r2SCAN with HSE06 band edges run on L-Mg₂NF, S substituting for N, in the growth that favours it most (remark: further charges may be stable) finished: defect formation energy of the +1 charge state for E_F at the valence band edge = -0.74 eV
r2SCAN+rVV10 run on Ac₄Ir₂S in R-3m, #166, 193Ir Mössbauer spectrum finished: nuclear quadrupole splitting of Ir = -0.40 mm/s, Ir-site V_zz = -2.61 ×10²¹ V/m², Ir-site field-gradient asymmetry parameter = 0.00
r2SCAN+rVV10 with HSE06 band edges run on 1T-HfS₂, N substituting for S, in the growth that favours it most finished: formation energy ΔE_f with the Fermi level at the center of the bandgap = 1.15 eV
r2SCAN run on Mg₁₄NiCoO₁₆ in Pmmm, #47 finished: smallest spin wave velocity = 1.1 km/s
HSE06+SOC run on Sr2Sn3O8 in C2/m, holes finished: Seebeck coefficient α for a doping density of 1e+18/cm³ at 900 K = 842 μV/K, Seebeck coefficient α for a doping density of 1e+19/cm³ at 900 K = 644 μV/K, Seebeck coefficient α for a doping density of 1e+20/cm³ at 900 K = 446 μV/K, Seebeck coefficient α for a doping density of 1e+21/cm³ at 900 K = 250 μV/K
r2SCAN run on ScPdAu in Cmcm, #63 finished: Au-site V_zz = -23.2 ×10²¹ V/m², Au-site field-gradient asymmetry parameter = 0.05, magnitude of the Au quadrupole coupling constant = 307 MHz, highest NQR transition frequency for Au = 154 MHz
r2SCAN run on ScRuIrGa in Pmmm, 193Ir Mössbauer spectrum finished: nuclear quadrupole splitting of Ir = 2.75 mm/s, Ir-site V_zz = 15.4 ×10²¹ V/m², Ir-site field-gradient asymmetry parameter = 1
r2SCAN run on CaZn₂IrO₆ in C2/c, #15, 193Ir Mössbauer spectrum finished: nuclear quadrupole splitting of Ir = -2.61 mm/s, Ir-site V_zz = -16.8 ×10²¹ V/m², Ir-site field-gradient asymmetry parameter = 0.20
r2SCAN+rVV10 run on AuPClF₃ in Pnma, #62 finished: Au-site V_zz = -53.8 ×10²¹ V/m², Au-site field-gradient asymmetry parameter = 0.10, magnitude of the Au quadrupole coupling constant = 711 MHz, highest NQR transition frequency for Au = 356 MHz
r2SCAN+SOC run on Tl₂ReI₂Br₄ in C2/m, #12 finished: Re orbital moment for magnetization along [0.36 0.01 1] = -0.007 μB, Re orbital moment for magnetization along [1 −0.07 0.45] = -0.007 μB
r2SCAN run on V4CoAuC2 in P-6m2 finished: Co-site field-gradient asymmetry parameter = 0.18, Au-site V_zz = -17.2 ×10²¹ V/m², Au-site field-gradient asymmetry parameter = 0.03
HSE06+SOC run on TiFe₄Si₃ in P4/mmm, #123, electrons finished: Seebeck coefficient α for a doping density of 1e+18/cm³ at 900 K = 17 μV/K, Seebeck coefficient α for a doping density of 1e+19/cm³ at 900 K = -661 μV/K, Seebeck coefficient α for a doping density of 1e+20/cm³ at 900 K = -490 μV/K, Seebeck coefficient α for a doping density of 1e+21/cm³ at 900 K = -294 μV/K